With PET-OMAD-S (machine-learned potential), we obtain for a Sn_Sb center in ordered Ga₀.₂₅Al₀.₇₅Sb (space group I4̄2m) (site fraction 1/20) a substitution energy E_sub of 0.9 eV.
Calculations on a Cu_Ni center in RhNiSi₂ (space group P4mm) (site fraction 1/8) with HSE06 hybrid DFT yield a substitution energy E_sub of 0.7 eV.
Calculations on the (1 0 0) surface plane of SrCo₂GeP (space group I4mm) (slab thickness = 3.8 Å) with HSE06 hybrid DFT yield a work function φ of 4.3 eV.
Calculations on Cd substituting for Mg in Ca2MgPt4Al3 (space group P-4m2) (1 in 4) with AM05 (remark: doubtful: it includes the strain energy of another functional's geometry) yield a substitution energy E_sub of 0.7 eV.
With HSE06 hybrid DFT, we obtain for a neutral As_In center (site 3 of 3) in ordered In₀.₈₇₅Al₀.₁₂₅As (space group I4̄m2) (32-site supercell) a computed HOMO-LUMO energy gap ΔE_HL of 0.000 eV.
With DFT-LDA, we obtain for a neutral V_In center in Ti₄InSbN₂ (space group P6̄m2) (32-site supercell) a density of states within about 0.4 eV of the Fermi energy of 0.628 states/eV per atom.
With SevenNet-0 (machine-learned potential), we obtain for a neutral Cd vacancy in CsLaCdTe3 (space group Cmcm) (36-atom cell, from the pure elements) a ΔE_f of 1.8 eV.
Calculations on Ta₄FeCu (space group P4/mcc) with r2SCAN meta-GGA yield a density of states within about 0.4 eV of the Fermi energy of 1.027 states/eV per atom.
With optB88-vdW, we obtain for the (1 0 0) surface plane of LaTaGe (space group P4/nmm) (slab thickness = 10.1 Å) a density of states within about 0.2 eV of the Fermi energy of 1.038 states/eV per atom.
Calculations on the (1 1 0) surface plane of Pd₂NiAu (space group P4/mmm) (slab thickness = 5.9 Å) with HSE12 (remark: doubtful: the cells may be in different spin or electronic states, so their differences needn't come from the stated change) yield a magnetic moment per atom of 0.5 Bohr magnetons per atom.
Calculations on a Pb_Al center (site 3 of 4) in In₃Al₄P₆As (space group Cm) (site fraction 1/12) with DFT (PBEsol) yield a computed maximum bandgap in the neighbourhood of the Fermi energy of 0.864 eV and a computed HOMO-LUMO energy gap ΔE_HL of 0.000 eV.
With r2SCAN meta-GGA, we obtain for the (0 1 0) surface plane of Ca₂Pd₂Ga (space group C2/c) (slab thickness = 8.5 Å) a work function φ of 3.3 eV.